DFT results

Sc3NbO [Pm-3m] by DFT (r2SCAN) → formation energy -1.16 eV/atom
Mn₂LiCl₆ [P1] by r2SCAN+U → volume 22.1 Å³/atom